DFT results

PBEsol gives AlCuI4 in I-4 an incompressibility of 9 GPa.
BLYP predicts that L12 Pd3Cr in Pm-3m (+4.5% [110]/[001] shear strain) (remark: not the ground state) has a net spin moment of 0.78 μB/atom.
AM05 gives Fr2ZnCdI6 in P-3m1 (remark: doubtful: it includes the strain energy of another functional's geometry) a formation energy of -0.98 eV per atom.
LDA predicts that BaSr2CaS4 in Cmmm has a hole effective mass mh* harmonically averaged over directions of 0.515 m_e and an energy relative to the composition-weighted average of Sr3CaS4 and Ba3CaS4 in their Cmmm forms of -4.331 meV atom⁻¹.
PBEsol predicts that Ca2HgNBi in P4/mmm has an average volume per atom of 21.7 A^3/atom.
PBEsol predicts that InLaFr2I6 in Fm-3m (remark: without LO-TO splitting) has a highest-frequency Γ mode without LO–TO splitting of 136 cm^-1.
HSE06 gives LiScNiSi in F-43m a calculated Eg of 0.97 eV.
LDA (VWN) predicts that Cr5Ti in C2/m (-2.4% biaxial strain parallel to (010), zero out-of-plane strain) has a density of electronic states g(E) within roughly 0.2 eV on either side of the Fermi level of 0.629 states/eV per atom.
PET-OMat-S+D3(BJ) (machine-learned potential) gives YScN2 in Pmmn (+1.5% biaxial strain in the (001) plane) an average volume per atom of 13.1 A^3/atom.
PBEsol gives In4AlP5 in I-4m2 an average volume per atom of 24.3 A^3/atom.
PET-OMat-S (machine-learned potential) predicts that PtIrW2 in Pmmm (remark: without LO-TO splitting) has a highest-frequency Γ mode without LO–TO splitting of 190 cm^-1.
HSE06 predicts that AuPtCa2N in P4/mmm has a formation energy of -0.69 eV per atom.